Compound; Space group; System; Method; Remark; Result
Mg2AsI; R3m; -; r²SCAN; doubtful; orientationally averaged effective hole mass (harmonic average) 0.398 mₑ
CaMg3Se4; Cm; ε_[010] = -2.4%, uniaxial; r²SCAN+D3(BJ); -; mean atomic volume 27.7 Å^3/atom
VGeO4; I-4; ε_[001] = -1%, uniaxial; GGA-PBEsol; -; theoretical energy gap 0.00 eV
YSc2AlN4; Cmmm; -; rSCAN; doubtful; average electron effective mass 0.30 mₑ
ordered MnS0.5Te0.5; Pmn21; at p = 1.5 GPa; r²SCAN; -; largest local spin magnetic moment μ_spin 4.475 Bohr magnetons
Ni8SnGe; C2/m; on the lattice of Pd8SnGe; MACE-MPA-0 (machine-learned potential); -; wavenumber of the lowest-lying optical phonon at the Brillouin zone centre (negative if imaginary) 35.70 1/cm
CaAlPO; P63mc; -; PET-MAD-S 1.6+D3(BJ) (machine-learned potential); -; mean atomic volume 17.2 Å^3/atom
In3Al2As2Bi3; Imm2; -; r²SCAN; -; ΔEf -0.16 eV/atom
TiTa4; R-3m; -1.2% (0001) biaxial strain; GGA-PBEsol; -; wavenumber of the lowest-lying optical phonon at the Brillouin zone centre (negative if imaginary) 96.63 1/cm
Mg2WPt3; P4/mmm; -; GGA-PBEsol; without LO-TO splitting; ω_max(Γ) 302 1/cm
Ca2Co3Zn; R-3m; -; GGA-PBEsol; -; "C13 49.67 GPa; C33 143.2 GPa; C44 30.02 GPa; largest local spin magnetic moment μ_spin 1.243 Bohr magnetons; Poisson's ratio (Hill) 0.316; aggregate compressional wave velocity VP 4.946 km s⁻¹"
Ti2AgB2; Cmmm; -; HSE; -; mean atomic volume 11.8 Å^3/atom